Calculations on an O atom (bonded to 2 In and 1 Ga at 1.83 to 2.10 Å) in reduced-density amorphous InGaZnO4 (ρ = 5.24 g cm⁻³) (non-defective cell, melt-quench realization 8) with r2SCAN with semicore states (remark: such values missed their lab check; a learned potential made the glass) yield a ¹⁷O NMR quadrupolar coupling parameter C_Q of 5.37 MHz.